When an O atom (bonded to 1 In and 2 Ga; 3.41 Å from the defect) at an O vacancy (charge +2; the missing O was bonded to 1 In, 1 Ga and 2 Zn; nearest metals Zn at 2.0 Å, Ga at 2.1 Å, Zn at 2.1 Å, In at 2.9 Å and Zn at 3.1 Å) in low-density amorphous InGaZnO$_4$ (4.75 g/cm³) is calculated with LAK on r²SCAN geometries (remark: such values missed their lab check; a learned potential made the glass), the quadrupole coupling C_Q of ¹⁷O is 5.86 MHz.